Computed values

amorphous In-Ga-Zn oxide (In:Ga:Zn = 2:1:3), O atom (bonded to 2 In, 1 Ga and 2 Zn; 3.07 Å from the defect) at an O vacancy (charge +2; the missing O was bonded to 2 In and 1 Zn; nearest metals In at 2.3 Å, In at 2.5 Å, Zn at 2.8 Å, Ga at 2.9 Å and Ga at 3.0 Å) by LAK on r²SCAN geometries (remark: such values missed their lab check; a learned potential made the glass; the sign means little, as η is near 1) -> ¹⁷O QCC (C_Q) 3.21 MHz
amorphous mixed oxide of indium, gallium and zinc in the atomic proportions 5:1:6, O atom (bonded to 2 In and 3 Zn; to 1 In and 3 Zn without the defect; 2.98 Å from the defect) at an O vacancy (charge 0; the missing O was bonded to 4 Zn; nearest metals Zn at 1.5 Å, Zn at 1.6 Å, Zn at 1.7 Å, Zn at 2.9 Å and Zn at 3.2 Å) by HSE06 on r²SCAN geometries (remark: such values missed their lab check; a learned potential made the glass) -> ¹⁷O QCC (C_Q) -2.81 MHz
amorphous Ga-Zn oxide (Ga:Zn = 5:1), O atom (bonded to 3 Ga; 3.92 Å from the defect) at an O vacancy (charge +2; the missing O was bonded to 3 Ga; nearest metals Ga at 1.6 Å, Ga at 2.2 Å, Ga at 2.6 Å, Ga at 3.3 Å and Ga at 3.4 Å) by LAK on r²SCAN geometries (remark: such values missed their lab check; a learned potential made the glass; includes a lasting rearrangement of the glass) -> ¹⁷O QCC (C_Q) 4.35 MHz
amorphous Ga-Zn-O with Ga:Zn = 1:5, O atom (bonded to 4 Zn; 3.45 Å from the defect) at an O vacancy (charge +2; the missing O was bonded to 1 Ga and 2 Zn; nearest metals Zn at 2.0 Å, Zn at 2.7 Å, Ga at 2.7 Å, Zn at 2.8 Å and Zn at 3.0 Å) by LAK on r²SCAN geometries (remark: such values missed their lab check; a learned potential made the glass; includes a lasting rearrangement of the glass) -> ¹⁷O QCC (C_Q) 2.05 MHz
amorphous In-Zn oxide (In:Zn = 1:2), O atom (bonded to 3 In and 1 Zn; 3.29 Å from the defect) at an O vacancy (charge +2; the missing O was bonded to 1 In and 3 Zn; nearest metals Zn at 2.3 Å, In at 2.4 Å, Zn at 2.8 Å, Zn at 2.9 Å and Zn at 3.0 Å) by LAK on r²SCAN geometries (remark: such values missed their lab check; a learned potential made the glass) -> ¹⁷O QCC (C_Q) -2.50 MHz
amorphous In-Zn oxide (In:Zn = 1:5), O atom (bonded to 4 Zn at 1.91 to 2.09 Å), defect-free, quenched sample 3 by r²SCAN with semicore states (remark: such values missed their lab check; a learned potential made the glass) -> ¹⁷O QCC (C_Q) 2.65 MHz
amorphous In-Ga oxide (In:Ga = 1:5), O atom (bonded to 3 Ga; 3.51 Å from the defect) at interstitial H (charge -1; as a hydroxyl; nearest metals Ga at 2.3 Å, Ga at 2.8 Å, Ga at 2.8 Å, Ga at 2.8 Å and Ga at 3.2 Å) by LAK on r²SCAN geometries (remark: such values missed their lab check; a learned potential made the glass; the structure isn't a minimum in HSE06; metals trap two of the electrons, and in HSE06 such forms are almost never as stable as charge +1) -> ¹⁷O QCC (C_Q) 4.04 MHz
amorphous In-Ga-O with In:Ga = 1:1, O atom (bonded to 2 In and 1 Ga at 1.81 to 2.17 Å) (the lower in coupling of 2 such), no defects, quench #7 by r²SCAN with semicore states (remark: such values missed their lab check; a learned potential made the glass) -> ¹⁷O QCC (C_Q) 4.39 MHz